Computed values

| Crystal | Symmetry | Method | Mass density [g/cc] | Cohesion energy [eV atom⁻¹] |
|---|---|---|---|---|
| thorium manganese arsenide ThMn₄As₄ | P2/m, No. 10 | r²SCAN | 5.87 | 4.02 |